{"compound": "aqueous-phase ligand exchange equilibrium [Rh(H₂O)₆]³⁺ + C₃H₄N₂ ⇄ [Rh(C₃H₄N₂)(H₂O)₅]³⁺ + H₂O", "system": "ligand, in any protonation state: pyrazole", "method": "ωB97M-V/SMD//B3LYP-D4 with 12 explicit outer waters", "remark": "this method missed its lab check; the method's mean absolute error on like measurements is 2.5 log units", "log10 of the stability constant at 25 °C": 11.0, "Δ_rG° at 25 °C [kJ mol⁻¹]": -62.5}
{"compound": "[Rh(H₂O)₆]³⁺ + C₆H₄N₃⁻ ⇌ [Rh(C₆H₅N₃)(OH)(H₂O)₄]²⁺ + H₂O in water", "system": "ligand, in any protonation state: benzotriazole", "method": "ωB97M-V/SMD//B3LYP-D4 with 12 explicit outer waters", "remark": "this method missed its lab check; the method's mean absolute error on like measurements is 2.5 log units", "log10 of the stability constant at 25 °C": 13.4, "Δ_rG° at 25 °C [kJ mol⁻¹]": -76.3}
{"compound": "aqueous complexation of [Y(C₆H₄O₂)(H₂O)₆]⁺ by C₆H₄O₂²⁻ yielding [Y(C₆H₄O₂)₂(H₂O)₄]⁻ + 2 H₂O", "system": "ligand, in any protonation state: catecholate", "method": "ωB97M-V/SMD//B3LYP-D4 with 12 explicit outer waters", "remark": "this method missed its lab check; the method's mean absolute error on like measurements is 2.5 log units", "log10 of the stability constant at 25 °C": 7.9, "Δ_rG° at 25 °C [kJ mol⁻¹]": -44.8}
{"compound": "aqueous-phase ligand exchange equilibrium [Rh(NH₃)₄(H₂O)₂]³⁺ + NH₃ ⇄ [Rh(NH₃)₅(H₂O)]³⁺ + H₂O", "method": "r²SCAN-D4/SMD//B3LYP-D4 with no outer waters", "remark": "the same calculation in ωB97M-V/SMD missed its lab check; the method's mean absolute error on like measurements is 10.1 log units", "log10 of the stability constant at 25 °C": 10.5}
{"compound": "the aqueous equilibrium [Hg(C3H4N2)(H2O)5]²⁺ + C3H4N2 ⇌ [Hg(C3H4N2)2(H2O)2]²⁺ + 3 H2O", "system": "ligand, in any protonation state: pyrazole", "method": "DLPNO-CCSD(T)/CBS//B3LYP-D4 plus ωB97M-V/SMD solvation with no outer waters", "remark": "the same calculation in ωB97M-V/SMD missed its lab check; the method's mean absolute error on like measurements is 9.5 log units", "log10 of the stability constant at 25 °C": 11.4}
{"compound": "[Ni(C₂H₈N₂)₂(H₂O)₂]²⁺ + C₂H₈N₂ = [Ni(C₂H₈N₂)₃]²⁺ + 2 H₂O (aqueous)", "system": "ligand, in any protonation state: ethylenediamine", "method": "ωB97M-V/C-PCM//B3LYP-D4 with no outer waters", "remark": "the same calculation in ωB97M-V/SMD missed its lab check", "log10 of the stability constant at 25 °C": 11.0}
{"compound": "the aqueous equilibrium [Au(C3H4N2)(H2O)3]³⁺ + C3H4N2 ⇌ [Au(C3H4N2)2(H2O)2]³⁺ + H2O", "system": "ligand, in any protonation state: pyrazole", "method": "ωB97M-V/SMD//B3LYP-D4 with 12 explicit outer waters", "remark": "this method missed its lab check; the method's mean absolute error on like measurements is 2.5 log units", "log10 of the stability constant at 25 °C": 9.1, "Δ_rG° at 25 °C [kJ mol⁻¹]": -52.0}
{"compound": "the aqueous equilibrium [Ru(C3H4N2)2(H2O)4]³⁺ + C3H4N2 ⇌ [Ru(C3H4N2)3(H2O)3]³⁺ + H2O", "system": "ligand, in any protonation state: imidazole", "method": "r²SCAN-D4/SMD//B3LYP-D4 with no outer waters", "remark": "the same calculation in ωB97M-V/SMD missed its lab check; the method's mean absolute error on like measurements is 10.1 log units", "log10 of the stability constant at 25 °C": 10.7}
{"compound": "aqueous-phase ligand exchange [Fe(NO₃)(H₂O)₅]⁺ + NO₃⁻ → [Fe(NO₃)₂(H₂O)₃] + 2 H₂O", "system": "ligand, in any protonation state: nitrate", "method": "ωB97M-V/SMD//B3LYP-D4 with no outer waters", "remark": "this method missed its lab check; the method's mean absolute error on like measurements is 9.3 log units", "log10 of the stability constant at 25 °C": 2.8, "Δ_rG° at 25 °C [kJ mol⁻¹]": -16.0}
{"compound": "the aqueous equilibrium [Zn(H2O)6]²⁺ + C2H6O7P2²⁻ ⇌ [Zn(C2H6O7P2)(H2O)4] + 2 H2O", "system": "ligand, in any protonation state: 1-hydroxyethane-1,1-diphosphonate", "method": "ωB97M-V/SMD//B3LYP-D4 with no outer waters", "remark": "this method missed its lab check; the method's mean absolute error on like measurements is 9.3 log units", "log10 of the stability constant at 25 °C": 14.2, "Δ_rG° at 25 °C [kJ mol⁻¹]": -81.2}
{"compound": "aqueous I⁻ association ([CuI(H₂O)₃] + I⁻ = [CuI₂(H₂O)]⁻ + 2 H₂O)", "method": "ωB97M-V/SMD//B3LYP-D4 with no outer waters", "remark": "this method missed its lab check; the method's mean absolute error on like measurements is 9.3 log units", "log10 of the stability constant at 25 °C": 8.2, "Δ_rG° at 25 °C [kJ mol⁻¹]": -46.7}
{"compound": "ligand substitution in water (C₅H₇NO₄²⁻ + [Fe(H₂O)₆]³⁺ ⇌ [Fe(C₅H₈NO₄)(OH)(H₂O)₃]⁺ + 2 H₂O)", "system": "ligand, in any protonation state: L-glutamate", "method": "PBE0-D3(BJ)/SMD//B3LYP-D4 with 12 explicit outer waters", "remark": "the same calculation in ωB97M-V/SMD missed its lab check; the method's mean absolute error on like measurements is 3.3 log units", "log10 of the stability constant at 25 °C": 14.9}